Computed values

Compound  System  Method  Remark  Piezoelectrically stiffened longitudinal sound velocity along the c axis [km/s]
wurtzite-structure Al0.67Sc0.33N containing 4.17 at.% zinc and 4.17 at.% hafnium relative to total cations  fully relaxed, single Al28Sc16Hf2Zn2N48 SQS  DFT (LDA)  -  7.73
wurtzite-structure GaN with 50% of its cation sites occupied by In  fully relaxed, single Ga24In24N48 SQS  DFT (LDA)  not checked against measurements  6.79
wurtzite Al0.75Sc0.25N:Si with 6.25% cation-site substitution and 2.08% of cation sites vacant for charge compensation  (0001) film, +1% biaxial strain, one Al32Sc12Si3N48 SQS  DFT (LDA)  not checked against measurements  8.80
wurtzite AlN:Ge with 12.5% cation-site substitution and 4.17% of cation sites vacant for charge compensation  fully relaxed, single Al40Ge6N48 SQS  DFT (LDA)  -  10.03
wurtzite-structure AlN with 33.3% of its cation sites occupied by La  (0001) film, +1% biaxial strain, one Al32La16N48 SQS  DFT-PBEsol  not checked against measurements  6.89
wurtzite-structure GaN containing 25 at.% calcium and 12.5 at.% tantalum relative to total cations  fully relaxed, single Ga30Ca12Ta6N48 SQS  DFT-HSE06  not checked against measurements  5.27
wurtzite-structure AlN containing 12.5 at.% magnesium and 4.17 at.% tungsten relative to total cations  fully relaxed, single Al40Mg6W2N48 SQS  DFT-HSE06  -  9.47
wurtzite-structure AlN with 4.17% of its cation sites occupied by La  fully relaxed, single Al46La2N48 SQS  DFT-PBEsol  -  10.10
wurtzite-structure ZnO with 25% of its cation sites occupied by Be  (0001) film, -3% biaxial strain, one Zn36Be12O48 SQS  DFT (LDA)  not checked against measurements  7.46
wurtzite Al0.75Sc0.25N with Ga on 8.33% of the cation sites  (0001) film at +1% biaxial strain, one quasi-random Al32Sc12Ga4N48 cell  DFT-r2SCAN  not checked against measurements  8.92
wurtzite GaN with Mg on 8.33% of the cation sites and Si on 8.33% of the cation sites  stress-free, one quasi-random Ga40Mg4Si4N48 cell  DFT-HSE06  not checked against measurements  8.27
wurtzite-structure Al0.67Sc0.33N with 8.33% of its cation sites occupied by B  (0001) film, +3% biaxial strain, one Al28Sc16B4N48 SQS  DFT-r2SCAN  not checked against measurements  7.98
wurtzite-structure AlN with 16.7% of its cation sites occupied by Sc  (0001) film, +2% biaxial strain, one Al40Sc8N48 SQS  DFT-PBEsol  not checked against measurements  9.11
wurtzite-structure GaN with 37.5% of its cation sites occupied by Sc  fully relaxed, single Ga30Sc18N48 SQS  DFT-HSE06  not checked against measurements  7.09
wurtzite ZnO with Mg on 25% of the cation sites  stress-free, one quasi-random Zn36Mg12O48 cell  DFT-HSE06  not checked against measurements  6.74
wz-AlN containing Mg and Zr at overall cation-site fractions of 25% and 25%, with the dopants filling consecutive (0001) cation layers in turn  Al24Mg12Zr12N48 supercell, cell shape and volume relaxed to zero stress  DFT-HSE06  -  8.15